| Formula | System | Functional | Remark | log10(net TOF / s⁻¹) at 150 °C, without competing reactions | log10(net TOF / s⁻¹) at 250 °C, without competing reactions | log10(net TOF / s⁻¹) at 350 °C, without competing reactions |
|---|---|---|---|---|---|---|
| a-SiO2 (4.1 OH/nm²) | reaction O-[C4H12NSi]* + Hf(NEtMe)4 → O-Hf(NEtMe)3* + [C4H12NSi]NEtMe (Hf(NEtMe)4 = tetrakis(ethylmethylamido)hafnium) at a full inhibitor layer of bis(dimethylamino)dimethylsilane (bound by SiMe2(NMe2)2 + H* → SiC4H12N* + C2H7N; 2.1 per nm²), less one molecule per cell,, 10 Pa gas pressure, 1.45 nm² cell | transition-state theory on r2SCAN+rVV10 | not checked against measurements; one patch of a glass that a learned potential made; the reference layer relaxed to a lower form; the slab has a lower form; with estimated vibrations | -17.0 | -14.4 | -12.6 |